DFT results

Within HSE06, monoclinic wolframite-type CuWO4 [#13] (remark: not the ground state) is found to have a formation energy per atom of -1.64 eV/atom. Experiment gives CuWO4 (P-1) a formation enthalpy of -1105 kJ/mol (298 K).

rock-salt CaO [Fm-3m] was studied in PBEsol, where its formation energy per atom equals -3.05 eV/atom. As measured, it has a formation enthalpy of -635.09 kJ/mol (lime, 298 K, calorimetry).

TiSnTaS6 [#156] was studied in RPA@r2SCAN (remark: doubtful: it includes the strain energy of another functional's geometry), where its formation energy per atom equals -1.07 eV/atom.

Within WC, LaCuIn3 [I4mm] is found to have a formation energy per atom of -0.37 eV/atom.

Hf3TaNi2 [#42] was studied in r2SCAN+rVV10, where its formation energy per atom equals -0.29 eV/atom.

BaCuTe2 [#119] was studied in r2SCAN, where its formation energy per atom equals -1.00 eV/atom.

Within MACE-MPA-0 (machine-learned potential), TaSi3C4 [#156] is found to have a formation energy per atom of -0.11 eV/atom.

MgCd3Zr4Zn4 [#107] was studied in AM05 (remark: doubtful: it includes the strain energy of another functional's geometry), where its formation energy per atom equals -0.12 eV/atom.

Within r2SCAN+rVV10, TaTiMo2Si4 [#6] (remark: doubtful: it includes the strain energy of another functional's geometry) is found to have a formation energy per atom of -0.45 eV/atom.

Within HSE06, RhRuAl2 [#225] (remark: doubtful: it includes the strain energy of another functional's geometry) is found to have a formation energy per atom of -1.18 eV/atom.

BaTi2O5 [#59] was studied in r2SCAN, where its formation energy per atom equals -3.37 eV/atom.

Within PBEsol, NaLi2WO3F3 [#146] is found to have a formation energy per atom of -2.58 eV/atom.

SrTiPt2Al [I-4m2] was studied in SCAN (remark: doubtful: it includes the strain energy of another functional's geometry), where its formation energy per atom equals -1.11 eV/atom.

SiRu2O6 [#162] was studied in SCAN (remark: doubtful: it includes the strain energy of another functional's geometry), where its formation energy per atom equals -1.63 eV/atom.

Bi2SSeTe [P21/m] was studied in SCAN (remark: doubtful: it includes the strain energy of another functional's geometry), where its formation energy per atom equals -0.26 eV/atom.

In3AlSbN3 [#25] was studied in PBEsol, where its formation energy per atom equals 0.03 eV/atom.